Computed values

MnO3Zr [R3c] | PBE+U | volume: 12.5 Å^3/atom
Bi3SbSe3Te3 [Cm], +1% biaxial strain in the (001) plane | MACE-MPA-0 (machine-learned potential) | volume: 33.7 Å^3/atom